Computed values

[r2SCAN+rVV10] Mg₃CdTe₄ [P-43m], Mo_Cd center, an ordered alloy (remark: the spin is unsure): unpaired electron number in the q = +2 state = 2, unpaired electron number in the q = +1 state = 3, unpaired electron number in the q = -1 state = 5, μ_Mo in the PAW sphere at defect charge state q = +2 = 1.74 μ_B, μ_Mo in the PAW sphere at defect charge state q = +1 = 2.53 μ_B, μ_Mo in the PAW sphere at defect charge state q = -1 = 3.72 μ_B